Calculated properties

crystal  symmetry  theory  remark  result
NaTlS  P3m1  GW (G0W0@HSE06)  -  calculated bandgap 2.69 eV
tetragonal Y3Fe2Zn  P4/mmm, tetragonal  HSE06  -  density of states within about 0.2 eV of the Fermi energy 0.495 states/eV per atom; spin polarization ratio near the Fermi energy -3.06 %; largest on-site spin moment 3.408 μ_B
tetragonal Ag2Si  P4/nmm, tetragonal  PET-OMAD-S (machine-learned potential)  doubtful: the cell is unstable against strain in DFT  C11 123.2 GPa; C12 92.27 GPa; C13 79.22 GPa; C33 195.8 GPa; C44 -24.80 GPa
monoclinic In4N3P  Cm, monoclinic  PET-MAD-S 1.6 (machine-learned potential)  -  volume 17.8 Å3/atom